Re (P63/mmc, #194), (0001) slab, 6.7 Å film
functional: r2SCAN
remark: doubtful: it includes the strain energy of another functional's geometry
surface formation energy: 3.0 J/m^2

YInSi2O7 (C2)
functional: r2SCAN
m_e*: 0.47 m_e

Ti3SiO8 (P-4m2, #115)
functional: PBEsol
density: 1.857 g/cm3
mean nearest-neighbour distance: 1.728 Å
unit cell dimension a: 5.734 Å
lattice constant c: 8.149 Å
average distance d_avg from Si to the 4 nearest atoms: 1.632 Å
average distance d_avg from Ti to the 4 nearest atoms: 1.802 Å

NiP (Pbca, #61), (001) slab, 8.9 Å film
functional: MACE-MPA-0 (machine-learned potential)
surface formation energy: 1.3 J/m^2

body-centered cubic Ta, (001) slab, 10.0 Å film
functional: PBE
density of states N(E) averaged over approximately E_F ± 0.2 eV: 0.863 states/eV per atom

cubic Mg2Ge, (111) slab, 7.3 Å film
functional: r2SCAN
electron affinity: 2.4 eV

Fe (Fm-3m, #225), (110) slab, 9.6 Å film
functional: PBE
remark: doubtful
workfunction: 4.5 eV
measured: Fe (phase not stated): work function 4.5 eV (single crystal, (110) face, stepped surface)

CdI2-type VTe2, 2D sheet, 4 layers
functional: PBE+D3(BJ)
density of states N(E) averaged over approximately E_F ± 0.2 eV: 0.659 states/eV per atom
spin polarization near E_F: -2.80 %
largest atomic spin magnetic moment: 0.689 Bohr magnetons

TlAlPAs (P3m1), (11-20) surface, 8.2 Å film
functional: PBEsol
surface formation energy: 0.5 J/m^2

Hf2SSeTe2 (P3m1, #156)
functional: PBE+D3(BJ)
unit cell dimension a: 3.697 Å
lattice constant c: 13.14 Å

HfZrTiN3 (P3m1, #156), Nb substitutional on Ti (Nb_Ti), 1 in 4
functional: r2SCAN
unit cell dimension a: 3.169 Å
lattice constant c: 7.700 Å
mean distance between the dopant and its 6 nearest neighbours: 2.235 Å
lattice volume change on a per-atom basis: 0.796 %

ordered Sn0.25Si0.75 (R3m, #160), neutral Si vacancy (V_Si) (next to 3 Si and 1 Sn), 28-atom cell, Si-rich
functional: AM05
defect formation energy: 1.6 eV

SiS2 (P21/c, #14)
functional: LDA
harmonic mean of the directional hole effective masses: 1.319 m_e

Si6C5Ge (Pmm2, #25), In substitutional on Si (In_Si) (site 3 of 4), 1 in 24
functional: PBEsol
density of states N(E) averaged over approximately E_F ± 0.4 eV: 0.058 states/eV per atom

Mn2PdNi, (110) thin film, about 8 Å thick (on the ordered crystal's own axes), with Co for the outermost Mn
functional: PBEsol
workfunction: 4.8 eV

Mo2SBr2 (Cmcm, #63), neutral S vacancy (V_S) (4-fold site), 30-atom cell, from the pure elements
functional: rVV10
defect formation energy: 3.1 eV